| Compound | System | Method | Remark | O 1s binding energy shift in the initial-state approximation, relative to the O mean in the pristine film [eV] | O 1s binding energy shift in the initial-state approximation, relative to the same atom without the defect [eV] |
|---|---|---|---|---|---|
| amorphous InGaZnO₄ generated with a cooling rate of 270 K/ps | O atom (bonded to 1 In, 2 Ga and 1 Zn; 2.78 Å from the defect) at interstitial H (charge +1; as a hydroxyl; nearest metals Ga at 2.4 Å, Ga at 2.6 Å, In at 2.7 Å, In at 2.8 Å and Ga at 2.9 Å) | DFT-r2SCAN | not checked against measurements; a learned potential made the glass; without the cell's charged background, about 0.2 eV higher per unit of positive charge; with the core hole its sign may differ | 0.26 | 0.12 |